DFT results

We ran TASK on a sheet of Sb2SSe2 in R-3m (1 layer) and found that its electron affinity (EA) is 4.2 eV.
When La2AsTe in P4/mmm, tetragonal is calculated with DFT (r2SCAN), the a-axis lattice constant is 4.491 angstrom, the c-axis lattice parameter is 6.340 angstrom, the density ρ is 6.239 g/cm^3, the average nearest-neighbour interatomic distance is 3.170 angstrom and the smallest interatomic separation is 3.170 angstrom.
Measurements on undoped SiO2 (amorphous) find a band gap of 8.9 eV (approximate). When a Sb atom occupying a Si lattice site (site 4 of 4) in silica in C2, monoclinic (12.5% Sb) is calculated with DD-RSH-CAM (remark: doubtful), the theoretical widest band gap in the vicinity of the Fermi level is 5.525 eV.
We ran DFT-PBEsol on MnCuSrSe3 in Cmcm, orthorhombic and found that its wavenumber of the lowest-lying optical phonon at the Brillouin zone centre (negative if imaginary) is 39.68 cm-1.
We ran DFT (r2SCAN) on Co substituting for Ru in YRuIn3 in Pm-3m (1 in 6) and found that its density of states within about 0.4 eV of the Fermi energy is 0.435 states/eV per atom.
We ran DFT (r2SCAN) on the (10-10) surface of Sc2ZnAl3 in P63/mmc (13.8 Å film) and found that its surface energy per unit area is 1.4 J/m2.
When a Bi3ScSe6(010) slab in P21/m, monoclinic (8.0 Å film) is calculated with DFT (LDA), the ionisation energy is 5.6 eV.
When an Al atom occupying a B lattice site in beta-ytterbium borate (1 in 8) is calculated with TPSS (remark: doubtful: it includes the strain energy of another functional's geometry), the energy of substitution is -0.1 eV.
When In8La2SrBa5 in I4/mmm, tetragonal is calculated with HSEsol, the cell volume per atom is 35 Å³ per atom.
When an ordered Ge0.5Si2.5C(11-20) slab in P3m1, trigonal (8.4 Å film) is calculated with hybrid DFT (HSE06) (remark: doubtful: this k-mesh is coarse for a metal), the ionisation energy is 4.8 eV.
We ran mBEEF on GaIn2AsSb2 in I-4m2, tetragonal (remark: doubtful: it includes the strain energy of another functional's geometry) and found that its ΔH_f is -0.2 eV per atom.
When a Rh3W(100) slab in I4/mmm, tetragonal (5.7 Å film) is calculated with SOGGA (remark: doubtful: it includes the strain energy of another functional's geometry), the surface energy per unit area is 3.4 J/m2.